tetragonal NTi₂ (space group P4₂/mnm), S hopping between interstitial positions, host N pushed off its site and replaced by S in the relaxed initial state by r²SCAN (remark: not checked against measurements; the lowest interstitial has a host atom off its site, which may take a high barrier to reach; in the undisturbed crystal it would dissolve less, bind to vacancies more strongly and perhaps move faster; reaching this path from the most stable site may cost more) → diffusion barrier along [001] without ZPE correction 0.67 eV, energy barrier to diffusion along [001] with zero-point correction 0.65 eV
tetragonal IrO₂ (space group P4₂/mnm), B hopping between interstitial positions by RPBE on rescaled r2SCAN geometries (remark: not checked against measurements) → diffusion barrier along [001] without ZPE correction 1.40 eV, migration energy Em along [001] including r2SCAN ZPE 1.37 eV
tetragonal O₂Ru (space group P4₂/mnm), S hopping between interstitial positions by r2SCAN+rVV10 on rescaled r2SCAN geometries (remark: not checked against measurements; run without spin, though r2SCAN would give the crystal moments; a lower path may have been missed) → diffusion barrier along [001] without ZPE correction 1.62 eV, migration energy Em along [001] including r2SCAN ZPE 1.55 eV